According to rev-vdW-DF2, the (11-20) surface of LaPt4CuGa2 (space group R-3m) (6.4 Å film) (remark: doubtful: it includes the strain energy of another functional's geometry) has a surface formation energy of 1.48 J/m^2.
At the r²SCAN+D3(BJ) level, the (101̄0) facet of TiPdIn (space group P6₃/mmc) (8.0 Å thick film) shows a surface formation energy of 2.08 J/m^2.
According to r²SCAN, the (001) surface of Au6CuIn2 (space group P42/mnm) (4.0 Å film) has a surface formation energy of 0.89 J/m^2.
According to HSE06, the (100) surface of FeIrPt6 (space group I4/mmm) (3.9 Å film) (remark: doubtful: it includes the strain energy of another functional's geometry) has a surface formation energy of 2.33 J/m^2.
At the MACE-MPA-0 (machine-learned potential) level, the (101̄0) facet of Mg₃IrGa₃Ge₂ (space group P6̄2m) (11.8 Å thick film) shows a surface formation energy of 0.69 J/m^2.
At the HSE06 level, the (100) surface of BaSr2O3 (space group Immm) (5.5 Å film) shows a surface formation energy of 1.25 J/m^2.
According to PBEsol, the (110) facet of La₃NTeSe (space group P2₁/m) (7.6 Å thick film) has a surface formation energy of 0.73 J/m^2.
At the MACE-MPA-0 (machine-learned potential) level, the (010) facet of Sc₅TiAs₆ (space group C2/m) (17.0 Å thick film) shows a surface formation energy of 1.22 J/m^2.
At the HISS level, the (100) facet of NbNi₂Al₅ (space group I4/mmm) (3.9 Å thick film) (remark: doubtful: it includes the strain energy of another functional's geometry) shows a surface formation energy of 2.02 J/m^2.
According to r²SCAN, the (100) facet of α-thorium tetrachloride (9.7 Å thick film) has a surface formation energy of 0.16 J/m^2.
According to EAM (force field), the (110) facet of Pt₅Au (space group P4/mmm) (3.9 Å thick film) has a surface formation energy of 1.39 J/m^2.
According to PBEsol, the (010) facet of lead sulfite (space group P2₁/m) (5.3 Å thick film) has a surface formation energy of 0.30 J/m^2.
At the HSE06 level, the (100) facet of BeZn₂Te₃ (space group Imm2) (8.4 Å thick film) shows a surface formation energy of 0.29 J/m^2.
At the PBEsol level, the (101) facet of Lu₂BiO₂ (space group I4/mmm) (10.9 Å thick film) shows a surface formation energy of 1.02 J/m^2.
At the BLYP level, the (100) facet of K₃OBr (space group P4/mbm) (18.2 Å thick film) (remark: doubtful: it includes the strain energy of another functional's geometry) shows a surface formation energy of 0.20 J/m^2.
At the r²SCAN+rVV10 level, the (110) surface of CoCr2Se4 (space group C2/m) (3.4 Å film) (remark: doubtful: it includes the strain energy of another functional's geometry) shows a surface formation energy of 0.76 J/m^2.
At the r²SCAN+SOC level, the (110) surface of MgLa3Pt2AuIn2 (space group Amm2) (8.0 Å film) (remark: doubtful: it includes the strain energy of another functional's geometry) shows a surface formation energy of 1.11 J/m^2.
According to HSE06, the (100) facet of WCo₃ (space group Pmmn) (4.0 Å thick film) (remark: doubtful: it includes the strain energy of another functional's geometry) has a surface formation energy of 2.28 J/m^2.
According to LDA, the (101) surface of TaRh (space group P4/mmm) (18.2 Å film) (remark: doubtful: it includes the strain energy of another functional's geometry) has a surface formation energy of 2.72 J/m^2.
At the PBEsol level, the (010) facet of Ti₂AgAl₃ (space group Cmmm) (6.2 Å thick film) shows a surface formation energy of 2.05 J/m^2.
According to r²SCAN+SOC, the (010) facet of Nb₂WMo₃ (space group Cmmm) (20.2 Å thick film) has a surface formation energy of 2.97 J/m^2.
According to r²SCAN, the (100) surface of Ba4SbTe2Cl (space group I4/mmm) (10.3 Å film) has a surface formation energy of 0.30 J/m^2.
At the PET-OMat-S (machine-learned potential) level, the (100) facet of cesium tetrachloroaluminate (space group Pnma) (5.8 Å thick film) shows a surface formation energy of 0.04 J/m^2.
According to r²SCAN+SOC, the (112̄0) facet of RhPt₂Ga₂ (space group P3̄m1) (8.2 Å thick film) has a surface formation energy of 1.62 J/m^2.